[ωB97X-D3(BJ)] intermediate of the gas-phase protolysis Ru(C2H5)Cp(CO)2 + CH3OH → Ru(CH3O)Cp(CO)2 + C2H6, singlet, in which the incoming O or N is bound to a CO's carbon: entropy at 298 K and 1 bar relative to the separated reactants = -161.4 J/(mol K), Ru-H distance (additional bond between the two reactants) = 1.89 Å, Ru-H Mayer bond order (additional bond between the two reactants) = 0.16, C-O distance (additional bond between the two reactants) = 1.38 Å, C-O Mayer bond order (additional bond between the two reactants) = 0.91, total Hirshfeld charge on the first reactant's atoms = 0.02 e
[ωB97X-D3(BJ)] the product complex of the gas-phase abstraction Rh(MeCp)(chd) + O → Rh(cyclo[CH2CHCHCHCHCH])(MeCp) + OH, triplet; chd: 1,3-cyclohexadiene: entropy at 298 K and 1 bar relative to the separated reactants = -112.1 J/(mol K), Rh-O distance (additional bond between the two reactants) = 1.94 Å, Rh-O Mayer bond order (additional bond between the two reactants) = 0.86, total Hirshfeld charge on the first reactant's atoms = 0.42 e, net spin population on the first reactant's atoms = 1.86
[ωB97X-D3(BJ)] the product complex of the gas-phase protolysis InCl3 + HBr → InBrCl2 + HCl, singlet: entropy at 298 K and 1 bar relative to the separated reactants = -113.5 J/(mol K), total Hirshfeld charge on the first reactant's atoms = 0.06 e
[ωB97X-D3(BJ)] intermediate minimum on the potential energy surface for the gas-phase ligand exchange ReCl5 + Al(CH3)3 → Re(CH3)Cl4 + Al(CH3)2Cl, triplet spin state, new bonds formed and old bonds not yet broken: entropy at 298 K and 1 bar relative to the separated reactants = -180.0 J/(mol K), total Hirshfeld charge on the first reactant's atoms = -0.04 e, net spin population on the first reactant's atoms = 1.95
[ωB97X-D3(BJ)] entrance-channel complex of the gas-phase Ta(NH2)3I2 + NH3 → Ta(NH2)4I + HI protolysis, singlet spin state: entropy at 298 K and 1 bar relative to the separated reactants = -146.2 J/(mol K), total Hirshfeld charge on the first reactant's atoms = -0.24 e
[ωB97X-D3(BJ)] entrance-channel complex of the gas-phase Al(OH)Cl2 + H2O → Al(OH)2Cl + HCl protolysis, singlet spin state: entropy at 298 K and 1 bar relative to the separated reactants = -134.4 J/(mol K), total Hirshfeld charge on the first reactant's atoms = -0.30 e